Computed values

TlCrTe$_2$ (P-3m1, no. 164) by HSE06 hybrid DFT -> calculated energy gap 0.00 eV
CaLa2BiO6 (R3) by r2SCAN meta-GGA -> average volume per atom 16.0 A^3/atom
PdO2 (Pnnm) by r2SCAN meta-GGA -> average Bader charge of Pd 1.57 e, average Bader charge of O -0.78 e
NaTlCaF$_6$ (P4$_2$nm, no. 102) by r2SCAN meta-GGA -> electron band mass 0.89 m_0
RuRhPt$_2$ (I-4m2, no. 119) by r2SCAN meta-GGA -> Rh–Pt nearest-neighbor distance 2.72 angstrom, Ru–Pt nearest-neighbor distance 2.72 angstrom
Li$_3$GdI$_2$Br$_4$ (C2, no. 5) by r²SCAN+rVV10 -> total magnetic moment per atom 0.70 Bohr magnetons per atom
Fr$_2$NaUCl$_6$ (Fm-3m, no. 225) by r²SCAN+U -> U magnetic moment 2.71 μ_B
LaMg$_2$Ge$_2$ (I4/mmm, no. 139) by r2SCAN meta-GGA -> average volume per atom 22.4 A^3/atom